| formula | space group | method | modulus of rigidity (Hill average) [GPa] | polycrystalline Young's modulus (Hill) [GPa] | stiffness matrix element C11 [GPa] | stiffness matrix element C12 [GPa] | stiffness matrix element C13 [GPa] | stiffness matrix element C33 [GPa] |
|---|---|---|---|---|---|---|---|---|
| Co2Si2Ge | P-3m1 | SevenNet-0 (machine-learned potential) | 28.97 | 81.24 | 185.2 | 126.4 | 102.3 | 209.7 |